| crystal | symmetry | system | functional | remark | result | experiment |
|---|---|---|---|---|---|---|
| W3Se4S2 | P-6m2 | vacancy on the S sublattice, optimal growth conditions for forming the defect | r2SCAN+rVV10 with HSE06 band edges | further charges may be stable; The perfect crystal gains by a distortion that a defect or a carrier set off in another calculation, so it is probably unstable at 0 K, and these numbers are for the undistorted form | defect formation enthalpy with the Fermi energy at midgap 2.34 eV | - |
| ScCo3Si2 | P6/mmm | (0001) surface plane, ScSi2 termination above 3 Co | r²SCAN | - | work function φ 4.65 eV | - |
| AgCr2S4 | Fd-3m | neutral vacancy on the Ag sublattice, at the Ag-rich extreme | r²SCAN | - | formation energy of the unrelaxed defect 1.56 eV; change in total magnetic moment -1 μB | - |
| La3ONS2 | C2/m | N on the S site, lattice site 4i, frac. coords [0.21, 0, 0.16] | r2SCAN with HSE06 band edges | further charges may be stable | luminescence band width at 300 K for capture of an electron by the defect with charge 0 0.47 eV | - |
| KNdS2 | R-3m | Zr on Nd's site | r2SCAN+rVV10 with HSE06 band edges | further charges may be stable | zero-phonon line for hole capture in charge state 0 2.53 eV; d_FC (hole capture, initial charge state 0) 0.39 eV; mean phonon energy of the q → q + 1 hole-capture transition with q = 0 31 meV; lower bound on the Huang–Rhys factor S for hole capture in charge state 0 12.4; classical activation energy for non-radiative capture of a hole by the defect with charge 0 2.97 eV; emission peak energy for radiative hole capture in charge state 0 2.14 eV | - |
| Pb(AsF6)F | P-1 | (-131) surface plane, half a layer of F termination above half a layer of As2F10, 2 F, Pb, Pb, half a layer of F and As2F10 | r2SCAN+rVV10 | - | outward displacement of the outermost F atoms relative to the slab centre 0.06 Å | - |
| Ca3AlP3 | Pnma | P on Al's site | r2SCAN with HSE06 band edges | - | number of unpaired electrons (q = +2) 0.00; number of unpaired electrons (q = +1) 1; number of unpaired electrons (q = 0) 0.00; number of unpaired electrons (q = -1) 1; number of unpaired electrons (q = -2) 0.00 | - |
| AgHg2BS4 | Pmn21 | Hg on Ag's site, in the growth that favours it most | r2SCAN with HSE06 band edges | - | defect formation energy of the +1 charge state for E_F at the valence band edge -0.74 eV; defect formation energy of the -1 charge state for E_F at the valence band edge 2.26 eV | - |
| Sr4PtO6 | R-3c | (10-11) surface, ending in Sr over O, from the bulk band edges | HSE06 | - | VBM depth below vacuum 4.66 eV | - |
| YMo0.75Mn0.25B4 | Pbam | random alloy | r²SCAN | - | formation energy per atom -0.65 eV atom⁻¹ | - |
| r-TiAl2 | - | neutral vacancy on the Al sublattice, in the aluminum-rich limit, 8e position at fractional coordinates 0, 0.25, 0.12 | r²SCAN | - | energy of formation 2.03 eV | - |
| alpha-ZnP2 | P43212 | Zn vacancy, in the growth that favours it most | r2SCAN with HSE06 band edges | further charges may be stable | defect formation energy of the +2 charge state for E_F at the valence band edge 3.26 eV; defect formation energy of the -1 charge state for E_F at the valence band edge 3.14 eV; defect formation energy of the -2 charge state for E_F at the valence band edge 4.17 eV | - |
| Y3Mg2TiS8 | R-3m | (10-11) surface, ending in half a plane of Y over Mg, from the bulk band edges | r²SCAN | - | VBM depth below vacuum 3.94 eV | - |
| TiSe5 | Cmcm | neutral vacancy on the Ti sublattice, at the Ti-rich extreme | r2SCAN+rVV10 | - | formation energy of the unrelaxed defect 6.55 eV; change in total magnetic moment 0.0 μB | - |
| CuInTe2 | I-42d | vacancy on the Cu sublattice | r2SCAN+rVV10 with HSE06 band edges | - | E(0/-1) - E_VBM 0.04 eV; E_CBM - E(0/-1) 0.98 eV | - |
| AgCd2GaS4 | I-42m | (001) surface, ending in half a plane of Cd over 2 S | r²SCAN | - | isotropic surface stress f (tensile positive) 0.0 N/m | - |
| La2InGe2 | P4/mbm | (110) surface, ending in half a plane of In over La | r²SCAN | - | work function φ 3.21 eV | - |
| BaSrIrGe | R3m | - | r2SCAN+rVV10 | - | cell volume per atom 34.5 Å3/atom | - |
| ordered In0.75Al0.25P | P-43m | Mg atom occupying an In lattice site, optimal growth conditions for forming the defect | r2SCAN with HSE06 band edges | - | defect formation enthalpy with the Fermi energy at midgap 0.40 eV | - |
| ordered BeTe0.5Se0.5 | I-42d | vacancy on the Se sublattice | HSE06 | - | E(+2/+1) - E_VBM 1.45 eV; E_CBM - E(+2/+1) 1.51 eV; E(+1/0) - E_VBM 1.47 eV; E_CBM - E(+1/0) 1.48 eV; E(0/-2) - E_VBM 2.55 eV; E_CBM - E(0/-2) 0.40 eV | - |
| NbRhIr2 | P4/mmm | (100) surface plane, half a layer of RhIr termination above NbIr | r²SCAN | - | isotropic surface stress f (tensile positive) 2.2 N/m | - |
| Hf(S0.111Se0.889)2 | P-3m1 | random alloy | r2SCAN+rVV10 | - | cell volume per atom 24.9 Å3/atom | - |
| rock-salt LaSb | - | (110) surface plane, LaSb termination above LaSb | r2SCAN+rVV10 | - | outward displacement of the outermost La atoms relative to the slab centre -0.17 Å; outward displacement of the outermost Sb atoms relative to the slab centre 0.04 Å | - |
| GaAs | - | Te atom occupying an As lattice site | HSE06 | further charges may be stable | E_CBM - E(+1/0) 0.00 eV | GaAs (F-43m): defect level below the conduction band 5.8 meV (for Te, donor, As site) |
| La2CuGaSe5 | Cmc2_1 | Cu on the Ga site | r2SCAN+rVV10 with HSE06 band edges | further charges may be stable | E(-1/-2) - E_VBM 0.76 eV; E_CBM - E(-1/-2) 0.65 eV | - |
| ScAl3C3 | P6_3/mmc | Sc on the Al site, defect at 4f (1/3, 2/3, 0.63), optimal synthesis conditions for its formation | r2SCAN with HSE06 band edges | - | defect formation enthalpy with the Fermi energy at midgap 0.86 eV | - |
| SrCaYBiO6 | P-1 | - | r²SCAN | - | Bi–O nearest-neighbor distance 2.09 Å; Y–O nearest-neighbor distance 2.22 Å; Ca–O nearest-neighbor distance 2.35 Å; Sr–O nearest-neighbor distance 2.49 Å | - |
| Ti3InN | Cmmm | (100) surface plane, TiIn termination above Ti and, on the other side, Ti termination above N | r²SCAN | - | mean E_surf 1.79 J/m^2; half the trace of the mean surface stress tensor (tensile positive) 2.4 N/m | - |
| ScRuP | P-62m | neutral vacancy on the Ru sublattice, at the Ru-rich extreme | r²SCAN | - | formation energy of the unrelaxed defect 1.46 eV; change in total magnetic moment 0.0 μB | - |
| SiO2 | I-42d | B atom occupying a Si lattice site, optimal growth conditions for forming the defect | r2SCAN with HSE06 band edges | further charges may be stable | defect formation energy of the 0 charge state for E_F at the valence band edge 1.54 eV; defect formation energy of the -1 charge state for E_F at the valence band edge 4.92 eV | - |
| Mg2Ir5SiB2 | P4/mbm | (210) surface plane, MgIr2 (out of Mg2Ir3Si) termination above Mg | r²SCAN | - | work function φ 4.65 eV | - |
| pre-perovskite PbTiO3 | - | vacancy on the Pb sublattice | HSE06 | further charges may be stable | E(+2/+1) - E_VBM 0.21 eV; E_CBM - E(+2/+1) 3.31 eV; E(+1/-2) - E_VBM 0.96 eV; E_CBM - E(+1/-2) 2.55 eV | - |